Na2Li3SbO5 (Cm)
functional: RPA@r2SCAN
energy of mixing from Li5SbO5 and Na5SbO5 in the C2/m structure: 51.82 meV/atom

monoclinic Na₃Li₂SbO₅ (Cm)
functional: HSE06
energy of mixing from Li5SbO5 and Na5SbO5 in the C2/m structure: 35.98 meV/atom

Na4LiSbO5 (Cm)
functional: PBEsol
energy of mixing from Li5SbO5 and Na5SbO5 in the C2/m structure: 33.67 meV/atom